Computed values

Q: What does GGA-PBEsol give for As on the Sb site in rhombohedral LaMg8Sb6 (R-3) (1 out of 12)?
A: The substitution energy is -0.41 eV.

Q: What does HSE06 give for Cl on the S site (next to 2 Hf and 1 Zr) in a sheet of HfS6TiZr (3.33% Cl substitution) (remark: doubtful)?
A: The calculated widest gap near the Fermi level is 1.145 eV.

Q: What does SevenNet-0 (machine-learned potential) give for tetragonal Ge2HfNi2 (I4/mmm) (remark: without LO-TO splitting)?
A: The highest zone-center phonon frequency is 289 cm⁻¹.

Q: What does r²SCAN give for Ge on the Tl site in rhombohedral AgCl6Li2Tl (R3) (1 out of 4)?
A: The net spin moment of the cell is 1 μB and the largest spin moment on one atom is 0.258 μB.

Task: estimate the r²SCAN result for hexagonal Cu2SnZr (P63/mmc).
Answer: volume 16.8 Å³ per atom

Q: What does HSE06 give for a (100) slab of monoclinic AlAs3Ga2 (C2) (thickness t = 18.0 Å)?
A: The surface energy is 0.76 J/m².

Task: estimate the PBEsol+SOC result for tetragonal MgRh2Ta (P4/mmm).
Answer: formation energy -0.53 eV per atom

Task: estimate the GGA-PBEsol result for Sc on the Zr site in rhombohedral F6TiZr (R-3m) (1 out of 4).
Answer: lattice constant a 5.710 Å, lattice constant c 13.97 Å, mean distance from the doped site to its 6 nearest neighbours 2.019 Å and change in volume per atom -1.775 %

Task: estimate the GGA-PBEsol result for a neutral Hf vacancy in tetragonal HfO4Sn (I-4m2) (supercell size: 30 atoms).
Answer: net spin moment of the cell 4 μB and largest spin moment on one atom 0.466 μB

Q: What does LDA give for cubic CoGeTa (P-43m)?
A: The calculated band gap is 0.00 eV.

Q: What does GGA-PBEsol give for a (110) slab of SnSe (tin(II) selenide) (thickness: approx. 8 Å)?
A: The electron affinity is 3.95 eV.

Task: estimate the rVV10 result for a (010) slab of orthorhombic CeCrS3 (Pnma) (thickness t = 7.4 Å).
Answer: calculated band gap 0.00 eV

Task: estimate the GGA-PBEsol result for Ni on the Ir site (site 4 of 5) in tetragonal Fe3Ir12Mo (P4/mmm) (4.17% Ni substitution) (remark: not the ground state).
Answer: lattice constant a 3.786 Å, lattice constant c 15.16 Å, mean distance from the doped site to its 12 nearest neighbours 2.671 Å and change in volume per atom -0.711 %

Q: What does HSE06 give for a neutral Ga vacancy (next to 8 Ta) in hexagonal Ga5Ta6 (P63/mmc) (Ta-rich limit, 44-atom supercell) (remark: doubtful: it includes the strain energy of another functional's geometry)?
A: The formation energy is 2.55 eV.

Q: What does optB88-vdW give for a (001) slab of tetragonal GeHfTa (P4/nmm) (thickness t = 7.4 Å)?
A: The calculated band gap is 0.00 eV.

Q: What does r2SCAN+SOC give for a (100) slab of tetragonal HfP2Ti3 (I4mm) (thickness t = 3.6 Å)?
A: The work function is 3.62 eV.